DFT results

When NH₃/H(1 ML, fcc)/Ru(0001) (coverage 0.99 per nm², intact) is calculated with r2SCAN+rVV10, the net Bader charge on the adsorbate is 0.14 e and the work function change on adsorption is -0.93 eV.

When Rh(cyclo[CH2CH2CHCHCH2CHCHCH])Cp adsorbed on Rh(111) is calculated with rev-vdW-DF2 (remark: a bond is so stretched that an adsorbate may be little more than its pieces), the net Bader charge on the adsorbate is -0.12 e, the work function change on adsorption (one adsorbate per 1.57 nm²) is -1.21 eV and the highest harmonic wavenumber of the adsorbate is 3079 cm-1.